First-principles data

Formula & Case & Theory & Remark & Change in work function on coating (the step in the vacuum level, with no band bending) [eV] \\
\hline
anatase-type TiO$_{2}$ with a clean exposed (101) plane & ordered monolayer of the carboxylic acid C9H18O2 (R-COOH → RCOO* + H*, R = octyl, H* on a surface anion), 2.58 molecules/nm², 1 per cell & optB88-vdW on rev-vdW-DF2 geometries & this kind of calculation missed its lab check; such changes were mostly too negative & -1.34 \\